Simulation summary

bare Mo(110), band of the C-C stretch of CH3 bonded to C (mixed with the rock of CH2 bonded to C and Ru; the higher in wavenumber of 2 such; one mode per cell) at the reacting site after the step Ru(dmbd)(CO)3 → Ru(dmbd)(CO)2* + CO* (dmbd = 2,3-dimethylbutadiene), 1.1 nm² cell; PBEsol (remark: such values missed their lab check in r2SCAN+rVV10; the product may have lower forms); ν̃_harm 895 cm-1
hydrogenated amorphous SiC with 42 atomic percent hydrogen (simulated as Si₄₀C₄₄H₆₀), reaction Si-Si + CH3OH → Si-OCH3 + H-Si of one molecule with one Si-Si bond, at one 2.47 Å bond picked as typical, with the attacked Si bonded to 3 C and 1 Si, and the leaving Si to 3 C and 1 Si at angles of 94°, 119° and 126° to the bond; PBE0-D3(BJ) on r²SCAN+rVV10 geometries (remark: not checked against measurements; the glass is a bond-switching model); E(pre-reaction complex) − E(empty glass) − E(free molecule) 1.82 eV
monoclinic Ga₂O₃, O self-interstitial adjacent to S substituting for O, in its lowest form at each charge; DD-r²SCAN (remark: the pair may not be bound; not checked against measurements); V_rel (q = -2, EF = VBM) 30.7 Å3; Ω_rel for q = -2 with EF at the conduction-band minimum 16.3 Å3; dΔE_f/dε for (001) in-plane biaxial strain (positive in tension), q = -2, εF = 0 at the VBM -503 meV/%; slope of defect formation energy vs. tensile strain, uniaxial stress along [100], charge -2, Fermi level at the valence band edge -102 meV/%
4H-SiC (space group P6₃mc) in which Cd replaces 6.25% of the C atoms (3.0×10²¹ cm⁻³), periodic array of neutral dopants, site beside 4 Si (hexagonal), at the undoped r2SCAN lattice, site symmetry 3m, no spin-orbit coupling; TASK on r²SCAN geometries (remark: not checked against measurements; the structure may be peculiar to so small a cell; another form is close in energy, and other methods may prefer it); computed band center of the second-lowest in-gap dopant band relative to E_VBM 2.35 eV; computed second-lowest in-gap impurity band bottom above the VBM 1.96 eV; computed upper band edge of the 2nd-lowest gap impurity band above the VB edge 2.59 eV; fractional occupancy of the second-lowest impurity band within the band gap 100 %; Cd site projection of the second-lowest in-gap defect band 30 %; share on Cd's neighbours of the second-lowest impurity band in the gap 27 %
amorphous In-Zn mixed oxide with a molar In-to-Zn ratio of 2:1, O atom (bonded to 3 In; 2.93 Å from the defect) at an O vacancy (charge 0; the missing O was bonded to 2 In and 1 Zn; nearest metals In at 1.5 Å, In at 1.9 Å, Zn at 2.1 Å, Zn at 3.6 Å and In at 3.6 Å); r²SCAN (remark: such values missed their lab check; a learned potential made the glass; includes a lasting rearrangement of the glass); C_Q(¹⁷O) 4.42 MHz; EFG tensor asymmetry 0.22
insertion TiI₄(g) + GeH₂(g) → Ti(GeH₂I)I₃(g); ωB97X-D3(BJ); entropy of the singlet transition state for step 2 of 2 relative to the separated reactants at 298 K and 1 bar -157.6 J/(mol K); zero-point energy contribution to the transition-state enthalpy relative to the separated reactants (singlet pathway, step 2 of 2) 12.9 kJ/mol
CCCHCC on the Al/Ru-terminated (110) surface of RuAl; rev-vdW-DF2 (remark: this method missed its lab check); ΔE_form (ref. CH₄(g) and H₂(g)) 6.74 eV
bilayer of boron phosphide on MoSSe (Se-Mo-S from the bottom) in AbA Ca stacking, sites lettered from the bottom, anions in capitals, strained to a common lattice; HSE06 on r²SCAN+rVV10 geometries (remark: not checked against measurements); computed E_gap 1.35 eV